First-principles data

r²SCAN predicts that GaSnO(BO3) [Pnma] has a shortest B–O distance of 1.37 Å, a shortest Ga–O distance of 1.91 Å and a shortest Sn–O distance of 2.19 Å. r²SCAN predicts that trigonal Ba<sub>9</sub>Pb<sub>3</sub>N<sub>2</sub> [P-3m1] has a shortest Ba–N distance of 2.54 Å and a shortest Ba–Pb distance of 3.93 Å. r²SCAN predicts that L10 PtCd has a shortest Pt–Cd distance of 2.85 Å. r²SCAN gives monoclinic La<sub>2</sub>Ir<sub>2</sub>Sn [C2/c] a smallest iridium–iridium separation d<sub>min</sub> of 2.58 Å, a shortest Ir–Sn distance of 2.74 Å and a shortest La–Ir distance of 3.01 Å. r²SCAN gives Ni2Sn3 [P63/mmc] a smallest nickel–nickel separation d<sub>min</sub> of 2.52 Å and a shortest Ni–Sn distance of 2.59 Å. r²SCAN predicts that La3ZnAlS7 [P63] has a shortest Al–S distance of 2.23 Å, a shortest Zn–S distance of 2.24 Å and a shortest La–S distance of 2.87 Å. r²SCAN predicts that orthorhombic RbLiGaF<sub>6</sub> [Imma] has a shortest Ga–F distance of 1.86 Å, a shortest Li–F distance of 1.96 Å and a shortest Rb–F distance of 2.92 Å. r²SCAN gives orthorhombic Hf<sub>4</sub>GaN<sub>2</sub> [Cmcm] a shortest Hf–N distance of 2.22 Å and a shortest Hf–Ga distance of 2.66 Å. r²SCAN predicts that monoclinic CuIrS<sub>4</sub> [P2<sub>1</sub>/c] has a smallest sulfur–sulfur separation d<sub>min</sub> of 2.10 Å, a shortest Ir–S distance of 2.37 Å and a shortest Cu–S distance of 2.40 Å. r²SCAN gives Zr6Ni16Si7 [Fm-3m] a shortest Ni–Si distance of 2.33 Å and a shortest Zr–Ni distance of 2.75 Å. r²SCAN predicts that La2CuRuO6 [C2/m] has a shortest Ru–O distance of 1.98 Å, a shortest Cu–O distance of 2.02 Å and a shortest La–O distance of 2.33 Å. r²SCAN gives Y3Mg3IrPt2 [P-62m] a shortest Mg–Ir distance of 2.71 Å, a shortest Mg–Pt distance of 2.83 Å and a shortest Y–Ir distance of 2.96 Å. r²SCAN gives tetragonal La<sub>2</sub>RhZn<sub>3</sub>Ga<sub>4</sub> [P-4m2] a shortest Rh–Ga distance of 2.51 Å, a shortest Zn–Ga distance of 2.51 Å and a shortest La–Zn distance of 3.29 Å. r²SCAN predicts that tetragonal CaAgGa<sub>6</sub> [P4/mmm] has a smallest gallium–gallium separation d<sub>min</sub> of 2.44 Å, a shortest Ag–Ga distance of 2.64 Å and a shortest Ca–Ga distance of 3.37 Å. r²SCAN predicts that tetragonal ZrNb<sub>2</sub>Ga<sub>4</sub> [I4/mmm] has a smallest gallium–gallium separation d<sub>min</sub> of 2.58 Å, a shortest Nb–Ga distance of 2.75 Å and a shortest Zr–Ga distance of 2.83 Å. r²SCAN predicts that monoclinic CuScS<sub>2</sub> [C2/m] has a shortest Cu–S distance of 2.23 Å and a shortest Sc–S distance of 2.55 Å. r²SCAN+rVV10 predicts that triclinic C<sub>40</sub>H<sub>20</sub>F<sub>10</sub>O<sub>6</sub> [P-1] has a shortest C–H distance of 1.08 Å, a smallest carbon–carbon separation d<sub>min</sub> of 1.21 Å, a shortest C–O distance of 1.21 Å and a shortest C–F distance of 1.33 Å. r²SCAN+rVV10 gives monoclinic C<sub>12</sub>H<sub>12</sub>Cl<sub>2</sub>N<sub>4</sub>O<sub>4</sub>Pd [Cc] a shortest N–H distance of 1.02 Å, a shortest C–H distance of 1.08 Å, a shortest O–N distance of 1.23 Å, a smallest carbon–carbon separation d<sub>min</sub> of 1.38 Å, a shortest Pd–N distance of 2.07 Å and a shortest H–Cl distance of 2.20 Å. r²SCAN gives Ag2F8RuTl [P2/m, No. 10] a shortest Ru–F distance of 1.89 Å, a shortest Ag–F distance of 2.26 Å and a shortest Tl–F distance of 2.65 Å. r²SCAN gives tetragonal MoPd<sub>3</sub>Cu<sub>2</sub> [P4/mmm] a shortest Pd–Cu distance of 2.60 Å and a shortest Mo–Pd distance of 2.75 Å. r²SCAN+rVV10 gives orthorhombic CsNaPtAs<sub>2</sub> [Cmcm] a smallest arsenic–arsenic separation d<sub>min</sub> of 2.41 Å, a shortest Pt–As distance of 2.51 Å, a shortest Na–Pt distance of 2.97 Å and a shortest Cs–As distance of 3.60 Å. r²SCAN+U+rVV10 gives trigonal CsMo<sub>3</sub>Br<sub>3</sub>Cl<sub>4</sub> [P-31c] a shortest Mo–Cl distance of 2.48 Å, a shortest Mo–Br distance of 2.58 Å, a shortest Cs–Br distance of 3.55 Å and a shortest Cs–Cl distance of 3.76 Å. r²SCAN+rVV10 gives rhombohedral K<sub>4</sub>Y<sub>3</sub>SbSe<sub>8</sub> [R-3m] a shortest Y–Se distance of 2.88 Å, a shortest Sb–Se distance of 2.89 Å and a shortest K–Se distance of 3.27 Å. r²SCAN gives BaMg10Au2 [Fmmm] a shortest Mg–Au distance of 2.84 Å, a smallest magnesium–magnesium separation d<sub>min</sub> of 2.89 Å and a shortest Ba–Mg distance of 3.59 Å. r²SCAN gives tetragonal PtCu<sub>15</sub>Zn<sub>4</sub> [P4/mmm] a shortest Cu–Zn distance of 2.54 Å, a smallest copper–copper separation d<sub>min</sub> of 2.55 Å and a shortest Pt–Cu distance of 2.58 Å. r²SCAN+rVV10 gives rhombohedral KScSe<sub>2</sub> [R-3m] a shortest Sc–Se distance of 2.73 Å and a shortest K–Se distance of 3.23 Å. r²SCAN gives tetragonal Cu<sub>2</sub>CdO<sub>4</sub> [I4<sub>1</sub>/amd] a shortest Cu–O distance of 1.83 Å and a shortest Cd–O distance of 2.18 Å. r²SCAN predicts that Ti2Ta2Rh [I4/mmm] has a shortest Ti–Rh distance of 2.72 Å and a smallest tantalum–tantalum separation d<sub>min</sub> of 2.80 Å. r²SCAN predicts that trigonal Mg<sub>3</sub>Ni<sub>2</sub>Rh [P-3m1] has a shortest Mg–Ni distance of 2.59 Å and a shortest Mg–Rh distance of 2.63 Å. r²SCAN gives orthorhombic LaNi<sub>2</sub>Ge [Pmma] a shortest Ni–Ge distance of 2.37 Å and a shortest La–Ni distance of 2.83 Å. r²SCAN gives tetragonal TiPd<sub>4</sub>Au<sub>3</sub> [I4/mmm] a shortest Pd–Au distance of 2.73 Å and a shortest Ti–Pd distance of 2.73 Å. r²SCAN+rVV10 gives monoclinic Cu<sub>3</sub>Ga<sub>3</sub>Te<sub>4</sub>Se<sub>2</sub> [Cc] a shortest Cu–Se distance of 2.40 Å, a shortest Ga–Se distance of 2.46 Å, a shortest Cu–Te distance of 2.54 Å and a shortest Ga–Te distance of 2.59 Å.